DFT results

Within PET-OMat-S (machine-learned potential), monoclinic PdAuAg2Sn6 (P2, no. 3) (uniaxial strain ∥ [100]: +0.8%) (remark: doubtful: it relaxed to a cell whose proportions differ from the given one's by over 8%) is found to have a mean atomic volume of 24 Å^3/atom.
Sr2Pt (R-3m) was studied in SevenNet-l3i5 (machine-learned potential), where its mean atomic volume equals 39 Å^3/atom.
NbAg3 (P4/nmm) (-1.5% uniaxial strain along [001]) was studied in DFT (LDA), where its mean atomic volume equals 16 Å^3/atom.
Within MACE-MPA-0 (machine-learned potential), monoclinic LaPdAl (C2/m, no. 12) is found to have a mean atomic volume of 24 Å^3/atom.
ZrGaCd2 (I4/mmm) was studied in PET-OMAD-S (machine-learned potential), where its mean atomic volume equals 20 Å^3/atom.
cubic Xe (Im-3m, no. 229) (at 1 GPa) was studied in HSE06+D3, where its mean atomic volume equals 55 Å^3/atom.
rhombohedral CoRu2Pd3 (R32, no. 155) was studied in DFT-HSE06 (remark: doubtful), where its mean atomic volume equals 15 Å^3/atom.
orthorhombic SNF3 (Pnma, no. 62) (at 2 GPa) was studied in r2SCAN+D3(BJ) (remark: doubtful: two programs disagree under rev-vdW-DF2), where its mean atomic volume equals 13 Å^3/atom.